DFT results

Crystal	Symmetry	System	Theory	Substitution energy [eV]
Pb8S3Se3Te2	Pm, No. 6	point defect In_Pb (site 1 of 8), 1/16 substitution	DFT (LDA)	0.43